First-principles data

[PBEsol, quasi-harmonic to first order] La₂ThBe₃Si₃ (No. 194): average linear thermal expansion coefficient from 300 to 1000 K calculated with PBEsol = 8.6 ppm/K, average linear thermal expansion coefficient at 300 K (PBEsol) = 7.7 ppm/K, GGA-PBEsol mean Grüneisen coefficient at 300 K = 1.15, PBEsol thermal pressure coefficient at 300 K = 2.13 MPa/K
[PBEsol, quasi-harmonic to first order] ScAuAl (P-62c): average linear thermal expansion coefficient from 300 to 1000 K calculated with PBEsol = 12.0 ppm/K, average linear thermal expansion coefficient at 300 K (PBEsol) = 11.4 ppm/K, GGA-PBEsol mean Grüneisen coefficient at 300 K = 1.79, PBEsol thermal pressure coefficient at 300 K = 3.85 MPa/K
[PBEsol, quasi-harmonic to first order] Ga₃Si₅P₂ (No. 160): average linear thermal expansion coefficient from 300 to 1000 K calculated with PBEsol = 3.4 ppm/K, average linear thermal expansion coefficient at 300 K (PBEsol) = 2.5 ppm/K, GGA-PBEsol mean Grüneisen coefficient at 300 K = 0.36, PBEsol thermal pressure coefficient at 300 K = 0.62 MPa/K
[PBEsol, quasi-harmonic to first order] GdCo₁₂B₆ (No. 166): average linear thermal expansion coefficient from 300 to 1000 K calculated with PBEsol = 8.2 ppm/K, average linear thermal expansion coefficient at 300 K (PBEsol) = 7.0 ppm/K, GGA-PBEsol mean Grüneisen coefficient at 300 K = 1.39, PBEsol thermal pressure coefficient at 300 K = 4.89 MPa/K
[PBEsol, quasi-harmonic to first order] HoRu₂P₂ (No. 139): average linear thermal expansion coefficient from 300 to 1000 K calculated with PBEsol = 8.8 ppm/K, average linear thermal expansion coefficient at 300 K (PBEsol) = 8.1 ppm/K, GGA-PBEsol mean Grüneisen coefficient at 300 K = 1.83
[PBEsol, quasi-harmonic to first order] La₃HfSb₅ (No. 193): average linear thermal expansion coefficient from 300 to 1000 K calculated with PBEsol = 12.6 ppm/K, average linear thermal expansion coefficient at 300 K (PBEsol) = 12.4 ppm/K, GGA-PBEsol mean Grüneisen coefficient at 300 K = 1.70, PBEsol thermal pressure coefficient at 300 K = 2.53 MPa/K
[PBEsol, quasi-harmonic to first order] Gd₃B₂N₄ (No. 71): average linear thermal expansion coefficient from 300 to 1000 K calculated with PBEsol = 9.4 ppm/K, average linear thermal expansion coefficient at 300 K (PBEsol) = 8.1 ppm/K, GGA-PBEsol mean Grüneisen coefficient at 300 K = 1.58, PBEsol thermal pressure coefficient at 300 K = 3.86 MPa/K
[PBEsol, quasi-harmonic to first order] Sr₂La₂Sb₃ (No. 43): average linear thermal expansion coefficient from 300 to 1000 K calculated with PBEsol = 14.2 ppm/K, average linear thermal expansion coefficient at 300 K (PBEsol) = 13.9 ppm/K, GGA-PBEsol mean Grüneisen coefficient at 300 K = 1.48, PBEsol thermal pressure coefficient at 300 K = 1.86 MPa/K
[PBEsol, quasi-harmonic to first order] TaNb₄Sb₂Te₂ (No. 8): average linear thermal expansion coefficient from 300 to 1000 K calculated with PBEsol = 8.6 ppm/K, average linear thermal expansion coefficient at 300 K (PBEsol) = 8.2 ppm/K, GGA-PBEsol mean Grüneisen coefficient at 300 K = 1.34, PBEsol thermal pressure coefficient at 300 K = 2.54 MPa/K
[PBEsol, quasi-harmonic to first order] Y4PtGa12 (Im-3m): average linear thermal expansion coefficient from 300 to 1000 K calculated with PBEsol = 15.4 ppm/K, average linear thermal expansion coefficient at 300 K (PBEsol) = 14.8 ppm/K, GGA-PBEsol mean Grüneisen coefficient at 300 K = 1.79, PBEsol thermal pressure coefficient at 300 K = 3.94 MPa/K
[PBEsol, quasi-harmonic to first order] ErCuP₂ (No. 62): average linear thermal expansion coefficient from 300 to 1000 K calculated with PBEsol = 11.6 ppm/K, average linear thermal expansion coefficient at 300 K (PBEsol) = 11.1 ppm/K, GGA-PBEsol mean Grüneisen coefficient at 300 K = 1.55, PBEsol thermal pressure coefficient at 300 K = 3.68 MPa/K
[PBEsol, quasi-harmonic to first order] PmDyHg₂ (No. 225): average linear thermal expansion coefficient from 300 to 1000 K calculated with PBEsol = 13.6 ppm/K, average linear thermal expansion coefficient at 300 K (PBEsol) = 13.5 ppm/K, GGA-PBEsol mean Grüneisen coefficient at 300 K = 1.68, PBEsol thermal pressure coefficient at 300 K = 2.81 MPa/K
[PBEsol, quasi-harmonic to first order] rock-salt NdSe (No. 225): average linear thermal expansion coefficient from 300 to 1000 K calculated with PBEsol = 11.9 ppm/K, average linear thermal expansion coefficient at 300 K (PBEsol) = 11.4 ppm/K, GGA-PBEsol mean Grüneisen coefficient at 300 K = 1.76, PBEsol thermal pressure coefficient at 300 K = 2.79 MPa/K
[PBEsol, quasi-harmonic to first order] TbOsPO (P4/nmm): average linear thermal expansion coefficient from 300 to 1000 K calculated with PBEsol = 7.7 ppm/K, average linear thermal expansion coefficient at 300 K (PBEsol) = 7.1 ppm/K, GGA-PBEsol mean Grüneisen coefficient at 300 K = 1.11
[PBEsol, quasi-harmonic to first order] Zr5CuBi3 (P63/mcm): average linear thermal expansion coefficient from 300 to 1000 K calculated with PBEsol = 10.7 ppm/K, average linear thermal expansion coefficient at 300 K (PBEsol) = 10.2 ppm/K, GGA-PBEsol mean Grüneisen coefficient at 300 K = 1.84, PBEsol thermal pressure coefficient at 300 K = 3.49 MPa/K
[PBEsol, quasi-harmonic to first order] TbAg₂Si₂ (No. 139): average linear thermal expansion coefficient from 300 to 1000 K calculated with PBEsol = 13.4 ppm/K, average linear thermal expansion coefficient at 300 K (PBEsol) = 12.7 ppm/K, GGA-PBEsol mean Grüneisen coefficient at 300 K = 1.99, PBEsol thermal pressure coefficient at 300 K = 4.26 MPa/K
[PBEsol, quasi-harmonic to first order] ScNb₄GaSi₃ (No. 7): average linear thermal expansion coefficient from 300 to 1000 K calculated with PBEsol = 7.7 ppm/K, average linear thermal expansion coefficient at 300 K (PBEsol) = 7.0 ppm/K, GGA-PBEsol mean Grüneisen coefficient at 300 K = 1.54, PBEsol thermal pressure coefficient at 300 K = 3.48 MPa/K
[PBEsol, quasi-harmonic to first order] ErTl (No. 221): average linear thermal expansion coefficient from 300 to 1000 K calculated with PBEsol = 17.1 ppm/K, average linear thermal expansion coefficient at 300 K (PBEsol) = 16.8 ppm/K, GGA-PBEsol mean Grüneisen coefficient at 300 K = 1.95, PBEsol thermal pressure coefficient at 300 K = 3.20 MPa/K
[PBEsol, quasi-harmonic to first order] Sc₃P₂ (No. 62): average linear thermal expansion coefficient from 300 to 1000 K calculated with PBEsol = 10.7 ppm/K, average linear thermal expansion coefficient at 300 K (PBEsol) = 9.7 ppm/K, GGA-PBEsol mean Grüneisen coefficient at 300 K = 1.41, PBEsol thermal pressure coefficient at 300 K = 2.91 MPa/K
[PBEsol, quasi-harmonic to first order] PdCu3N (Pm-3m): average linear thermal expansion coefficient from 300 to 1000 K calculated with PBEsol = 12.0 ppm/K, average linear thermal expansion coefficient at 300 K (PBEsol) = 10.8 ppm/K, GGA-PBEsol mean Grüneisen coefficient at 300 K = 1.87
[PBEsol, quasi-harmonic to first order] Ca₅Pd₆Ge₆ (No. 229): average linear thermal expansion coefficient from 300 to 1000 K calculated with PBEsol = 14.1 ppm/K, average linear thermal expansion coefficient at 300 K (PBEsol) = 13.6 ppm/K, GGA-PBEsol mean Grüneisen coefficient at 300 K = 1.57, PBEsol thermal pressure coefficient at 300 K = 3.22 MPa/K
[PBEsol, quasi-harmonic to first order] CsCl-type TbMg: average linear thermal expansion coefficient from 300 to 1000 K calculated with PBEsol = 16.1 ppm/K, average linear thermal expansion coefficient at 300 K (PBEsol) = 15.0 ppm/K, GGA-PBEsol mean Grüneisen coefficient at 300 K = 1.24, PBEsol thermal pressure coefficient at 300 K = 1.92 MPa/K
[PBEsol, quasi-harmonic to first order] La₄As₃ (No. 220): average linear thermal expansion coefficient from 300 to 1000 K calculated with PBEsol = 11.8 ppm/K, average linear thermal expansion coefficient at 300 K (PBEsol) = 11.2 ppm/K, GGA-PBEsol mean Grüneisen coefficient at 300 K = 1.47, PBEsol thermal pressure coefficient at 300 K = 2.26 MPa/K
[PBEsol, quasi-harmonic to first order] PmTiSbO₆ (No. 149): average linear thermal expansion coefficient from 300 to 1000 K calculated with PBEsol = 5.3 ppm/K, average linear thermal expansion coefficient at 300 K (PBEsol) = 4.1 ppm/K, GGA-PBEsol mean Grüneisen coefficient at 300 K = 0.71, PBEsol thermal pressure coefficient at 300 K = 1.73 MPa/K, axial thermal expansivity αa at T = 300 K using the PBEsol functional = 3.7 ppm/K, PBEsol thermal expansion coefficient of lattice parameter b at T = 300 K = 3.7 ppm/K